tetragonal H<sub>2</sub>V [I4/mmm] | r2SCAN | formation energy: -0.28 eV atom⁻¹
Ti2TaC2 [Cm] | r2SCAN | formation energy: -0.87 eV atom⁻¹